Computed values

compound & space group & functional & volume [Å³ per atom] \\
\hline
orthorhombic Ni₂GeSi & No. 25 & MACE-MPA-0 (machine-learned potential) & 12 \\